First-principles data

Task: estimate the PBEsol on HSE06 geometries result for a substitutional Co impurity at the Ti site (Co(Ti)) in rutile (TiO₂) (charge 0, spin 1/2, about C1 symmetry, nucleus: Ti with 6 O at 1.88 to 2.01 Å, 3.5 Å from the atom with the most spin) (remark: hardly checked against measurements for such a metal; a lower, rearranged state exists).
Answer: isotropic hyperfine parameter a for ⁴⁷Ti 0.73 MHz and axial component of the ⁴⁷Ti hyperfine tensor, (A∥ − a_iso)/2 -0.03 MHz